First-principles data

Cl on the Se site (site 1 of 4) in monoclinic TaWS2Se2 in #6 (1 in 8) was studied in rev-vdW-DF2, where its electronic density of states near the Fermi level (within about 0.4 eV) equals 0.372 states/eV per atom. CoPdGe4 in R-3m was studied in DFT-r2SCAN, where its electronic density of states near the Fermi level (within about 0.4 eV) equals 0.346 states/eV per atom. Within MS-PBEl, Ta on the Ti site in monoclinic ordered Hf0.5Ti0.5Se2 in #10 (1 in 4) is found to have an electronic density of states near the Fermi level (within about 0.4 eV) of 0.310 states/eV per atom. Within r2SCAN+D3(BJ), Si substituting for Ga in Mg2PtGaO6 in R3 (1 in 4) is found to have an electronic density of states near the Fermi level (within about 0.4 eV) of 0.378 states/eV per atom. Within HISS, rhombohedral Mn3Ga4 in #166 is found to have an electronic density of states near the Fermi level (within about 0.4 eV) of 0.278 states/eV per atom, a spin polarization near E_F of -16.94 % and a maximum atom-resolved spin moment of 3.869 μB. Within vdW-DF2, orthorhombic Ta2NbW6Al3 in #71 is found to have an electronic density of states near the Fermi level (within about 0.4 eV) of 0.901 states/eV per atom. Fe5PtPd4 in P4/mmm was studied in HSEsol, where its electronic density of states near the Fermi level (within about 0.4 eV) equals 0.435 states/eV per atom, its spin polarization near E_F equals -56.31 % and its maximum atom-resolved spin moment equals 3.492 μB. Within WC, As on the N site (site 2 of 4) in monoclinic Zr7C3N4 in #8 (1 in 12) is found to have an electronic density of states near the Fermi level (within about 0.4 eV) of 0.262 states/eV per atom. A neutral Pt vacancy in Ta4FePt in P4/mcc (24-atom cell) was studied in HISS, where its electronic density of states near the Fermi level (within about 0.4 eV) equals 0.672 states/eV per atom. Within DFT-PBEsol, Se substituting for As in rock-salt InAs in Fm-3m (1 in 16) (remark: doubtful) is found to have an electronic density of states near the Fermi level (within about 0.4 eV) of 0.524 states/eV per atom. Within DFT-r2SCAN, a neutral vacancy on the In sublattice (site 3 of 4) in tetragonal ordered MgIn4.5Ga0.5 in #123 (24-atom cell) is found to have an electronic density of states near the Fermi level (within about 0.4 eV) of 0.408 states/eV per atom. tetragonal Ti4IrAg in #123 was studied in DFT-PBEsol, where its electronic density of states near the Fermi level (within about 0.4 eV) equals 0.597 states/eV per atom.